First-principles data

| crystal | symmetry | system | theory | remark | result |
|---|---|---|---|---|---|
| amorphous Al₂O₃ surface with an OH density of 7.2 nm⁻² | - | reaction [CH3O3S]* + MoO2Cl2 → Cl* + [CH3O3S]MoO2Cl at a full inhibitor layer of methanesulfonic acid (bound by MeSO3H + OH* → CH3SO3* + H2O; 3.6 per nm²), 1.11 nm² cell | rev-vdW-DF2//r²SCAN+rVV10 | not checked against measurements; from a constrained structure, not a true saddle; one patch of a glass that a learned potential made; the slab has a lower form; the true top may be higher | ΔETS (vs. separated reactants) 0.19 eV; surface reaction barrier starting from the adsorbed state 0.88 eV |
| dissociative electron attachment to gas-phase GaCl₂ yielding Cl⁻ and GaCl | - | - | ωB97M-V//ωB97X-D3(BJ) | not checked against measurements | minimum energy thermochemically required for the reaction at 0 K -1.62 eV |
| polar orthorhombic (Pca21) HfO2 with Mg on 6.25% of the cation sites and compensating vacancies on 3.12% of the O sites | - | stress-free, one quasi-random Hf30Mg2O62 cell, single domain, axis 1 the long one and 3 along the polarization as counted from fluorite | r²SCAN | not checked against measurements | piezoelectric charge constant d33 -0.8 pm/V; piezoelectric charge constant d31 -2.2 pm/V; piezoelectric charge constant d32 -1.7 pm/V; piezoelectric charge constant d15 -1.1 pm/V; piezoelectric charge constant d24 7.4 pm/V; d33,f piezo coefficient of a clamped thin film (c-axis direction) -1.90 pm/V |
| O₂CH⁻ formation from gaseous Cu(O₂CH)₂ by electron-induced ion-pair dissociation, leaving Cu(O₂CH)⁺ | - | - | ωB97M-V//ωB97X-D3(BJ) | not checked against measurements | minimum energy thermochemically required for the reaction at 0 K 9.03 eV |
| clean monoclinic HfO₂(1̄11) surface | - | surface O atom (bonded to 3 Hf; 1.0 Å below the surface's top heavy atom; one of 6 alike) | r²SCAN ΔSCF on r²SCAN+rVV10 geometries | its lab check passed, but had no case like this | oxygen 1s ionisation energy referred to the vacuum level and calibrated against one measured line 535.04 eV; O 1s relative binding energy (substrate line set to zero) -0.44 eV; initial-state component of the O 1s binding energy shift with respect to the substrate line -0.62 eV; final-state contribution to the O 1s core-level shift relative to the substrate peak 0.18 eV |
| Cu | Fm-3m | solute Mn on the (111) surface, unreconstructed, with the B step (close-packed, with a triangular microfacet), on the vicinal (332) surface with terraces 11.7 Å wide, one Mn per 7.6 Å of step, with Mn as an adatom on the terrace, in an hcp hollow | GGA-PBEsol | - | z − z(unrelaxed terrace) 1.85 Å; nearest Mn–Cu separation 2.40 Å |
| clean ruthenium (0001) surface | - | reaction Ru(EtCp)2 → C14H17Ru* + H* (by C-H scission; Ru(EtCp)2 = bis(ethylcyclopentadienyl)ruthenium) at a full inhibitor layer of benzenethiol (bound by PhSH → C6H5* + S* + ½ H2; 1.9 per nm²), 1.57 nm² cell | rev-vdW-DF2//r²SCAN+rVV10 | not checked against measurements; the inhibitors move aside, over an unknown barrier | ΔE_rxn (separated reactants → adsorbed products) 1.02 eV |
| non-crystalline In–Ga–Zn oxide with [In]:[Ga]:[Zn] = 5:1:3 | - | metal with the most spin at an O vacancy (charge +1) | HSE06 on r²SCAN geometries | not checked against measurements; a learned potential made the glass; this method's Ga and In couplings were 30 to 70% too small in two measured radicals; the isotropic part lacks core polarization; such forms are almost never the stable ones; some sites may ionize in a larger cell; some sites aren't minima in HSE06 | isotropic ⁶⁹Ga hyperfine coupling (mean over 4 sites where that is Ga) 1023 MHz; isotropic ⁶⁹Ga hyperfine coupling (lowest of 4 sites where that is Ga) 579 MHz; isotropic ⁶⁹Ga hyperfine coupling (highest of 4 sites where that is Ga) 1403 MHz; scatter (1σ) of the isotropic ⁶⁹Ga hyperfine coupling (over 4 sites where that is Ga) 360 MHz |
| isolated slab with 6 metal-atom layers built from bulk P21/c Hf₀.₅Zr₀.₅O₂ in the (001) orientation | - | Hf and Zr in alternate planes, with 1 × (O added as a peroxide) on each face per 27 Å² cell | one-shot HSE06 on r²SCAN+rVV10 orbitals and geometries | not checked against measurements; the k-mesh can miss a band edge | ionization potential (IP) at the face with the higher vacuum level 8.01 eV; IE (lower-E_vac face) 7.67 eV; electron affinity Eea of the termination with the higher vacuum energy 2.94 eV; electron affinity of the surface with the lower vacuum level 2.60 eV; calculated band gap (counting any surface states) 5.07 eV |
| hydroxylated α-cristobalite SiO₂(101) with 4.9 single silanols per nm² | - | reaction O-SiPh(OMe)2* + H2O → O-Si(OH)(OMe)2* + C6H6 (co-reactant's ligand exchange; following O-H* + SiPh(OMe)3 → O-SiPh(OMe)2* + MeOH; the grafted Si is bonded to one O of the surface), 1.63 nm² cell | RPBE//r²SCAN+rVV10 | not checked against measurements | reactant adsorption energy (negative if bound) -0.18 eV; overall reaction energy, from separated reactants to separated products -1.06 eV; energy of the separated products relative to the separated reactants, at the best site found -1.15 eV; reaction energy ΔE, separated reactants → adsorbed products (before desorption) -0.74 eV; desorption energy of the gaseous product -0.32 eV |
| a free-standing (100) film of 6 cation layers cut from rutile (P42/mnm) SnO2 | - | 2×1 cell, with 2 NH3 taken up on each face per 30 Å² cell | one-shot HSE06 on r²SCAN+rVV10 orbitals and geometries | not checked against measurements; sensitive to the arrangement of H; a one-shot gap may be too wide; the k-mesh can miss a band edge | mean electron affinity of the two faces 2.49 eV; calculated band gap (counting any surface states) 3.30 eV |
| Mo(NH₂)Br₄* rearrangement to Mo(HBr)(NH)Br₃* over Mo/N-terminated β-Mo₂N(001) | - | - | r²SCAN+rVV10//rev-vdW-DF2 | the same calculation in rev-vdW-DF2 missed its lab check; may include the slab's own magnetism | Ea from the adsorbed reactant 2.07 eV |
| RuCl₂(CO)₂* → RuCl(CO)₂* + Cl* on the Al-terminated RuAl(100) surface | - | - | rev-vdW-DF2 | the barrier may be too low, as DFT didn't follow the whole path | breaking Ru-Cl bond distance at the TS 3.54 Å; imaginary frequency of the transition state (magnitude, rigid slab) 46 cm^-1; net charge on the adsorbate at the saddle point (Bader partitioning) -2.30 e; zero-point vibrational energy correction to the forward reaction barrier 0.01 eV |
| non-crystalline In–Ga–Zn oxide with [In]:[Ga]:[Zn] = 1:2:1 | - | O atom (bonded to 3 Ga at 1.87 to 2.00 Å), defect-free, quenched sample 3 | r²SCAN | such values missed their lab check; a learned potential made the glass | ¹⁷O quadrupolar coupling constant C_Q 5.80 MHz; quadrupole asymmetry parameter η 0.15 |
| gallium(III) nitride (GaN) | - | silicon-on-nitrogen substitution (Si_N), charge 0, spin 1/2, about C1 symmetry, nucleus: Ga with 3 N at 1.91 to 1.93 Å and 1 Si at 2.31 Å, 2.31 Å from the atom with the most spin | DD-PBE0 on HSE06 geometries | the isotropic part lacks core polarization | A_iso(⁶⁹Ga) 191 MHz; ⁶⁹Ga anisotropic hyperfine parameter b (A∥ = a + 2b) 66.3 MHz |
| dissociative ionization of gaseous RuCl(CO)₄ into Ru(CO)₄ + Cl⁺ + 2 e⁻ by electron impact | - | - | PBE0-D3(BJ)//ωB97X-D3(BJ) | not checked against measurements | minimum energy thermochemically required for the reaction at 0 K 15.81 eV |
| HfH adsorbed on Hf/N-terminated HfN(100) | - | - | rev-vdW-DF2 | - | d_min(Hf–N), adsorbate Hf to surface N 2.07 Å; shortest adsorbate-surface Hf-Hf bond length 3.05 Å; d_min(H–Hf), adsorbate H to surface Hf 2.01 Å; Hf–H bond length in the adsorbate 1.98 Å |
| N-terminated rock-salt TiN(111) barrier layer of 11 atomic planes between fcc Ir(111) leads | - | listed from the bottom up, matched at 16:13:16 surface cells, strained by up to 0.5%, each crystal's close-packed rows turned from the last one's by 14° then 14°, the two leads aligned | r²SCAN + Landauer transport | this method missed its lab check on sharp joins of pure metals; an idealized interface; a lower structure may exist | AR 2.67 fΩ m²; R̄ 83.4 %; ballistic Landauer conductance per unit area 0.3126 ×10¹⁵ S/m² |
| non-crystalline In–Ga–Zn oxide with [In]:[Ga]:[Zn] = 4:1:1 | - | In atom (neighbours O at 2.11, 2.14, 2.16, 2.20, 2.22 and 2.40 Å; nearest metal In at 3.16 Å; 2.77 Å from the defect) at interstitial H (charge 0; as H on metal; nearest metals Zn at 1.7 Å, In at 2.7 Å, In at 2.7 Å, In at 2.8 Å and In at 3.0 Å) | HSE06 on r²SCAN geometries | a learned potential made the glass; this form is never the stable one in HSE06 | atomic s spin population ρs in the PAW sphere -0.002 electrons; p-projected spin density integrated over the atomic PAW sphere -0.002 electrons; d component of the site-projected spin magnetisation (PAW sphere) 0.001 electrons |
| the reaction MoCp(CO)2(NO)* → MoCp(CO)(NO)* + CO* on Mo(110) precovered with 1.1 (Cp) per nm² | - | 1.75 nm² cell | RPBE//rev-vdW-DF2 | it may split as it lands; the barrier may be too high, as the path starts above the reactants' lowest state | Ea from the adsorbed reactant 0.55 eV |
| free-standing brookite TiO₂ nanosheet with (001) faces and 6 cation layers | - | indexed on a 9.2 × 5.4 × 5.1 Å cell, with 2 HF taken up on each face per 50 Å² cell | r²SCAN+rVV10 | not checked against measurements; sensitive to the arrangement of H; the k-mesh can miss a band edge | Eea relative to the bulk conduction-band edge (mean of both sides) 5.28 eV |
| oxygen-vacancy–hydrogen complex near the interface of an amorphous HfO₂ film on amorphous InGaZn₄O₇ | - | 0.9 Å into the amorphous InGaZn4O7 from interface 2 | HSE | one site in one model; a nearby site is lower; a lower state of another sort isn't counted; a lower structure may be missing; the passivant doesn't stay bonded at the defect; includes a wider rearrangement of the stack; not checked against measurements | passivation reaction energy referenced to H₂ molecules, with the Fermi level at mid-gap of amorphous InGaZn₄O₇ (negative = exothermic) -2.83 eV |
| 2H polytype of MoS₂ (P63/mmc) with vanadium replacing 12.5% of the molybdenum (2.3×10²¹ dopant atoms per cm³) | - | bulk layered crystal, periodic array of neutral dopants, at the undoped r2SCAN+rVV10 lattice, no spin-orbit coupling | HSE06 on r²SCAN+rVV10 geometries | this method missed its lab check | calculated dopant-induced band-gap change ΔEg between host-derived band edges -0.243 eV |
| tetragonal-phase (P4mm) PbTiO₃(001) with SrO-terminated SrRuO₃(001) top and bottom contacts shorted together | - | 17 cation planes thick, ending in TiO2, at -2% biaxial strain, cubic perovskite SrRuO3 strained to fit the film, abrupt single-domain model | RPBE on r²SCAN+rVV10 geometries | the same calculation in HSE06 missed its lab check; sensitive to spin; carriers spilled into the film in r2SCAN+rVV10, so barriers and fields reflect a pinned band edge, not the interface | electron SBH at the interface on the tail side of the polarization vector 1.53 eV; n-type SBH (polarization into the interface) -0.47 eV; hole Schottky barrier height with polarization pointing away from the interface 0.17 eV; hole injection barrier at the electrode to which the polarization points 2.17 eV |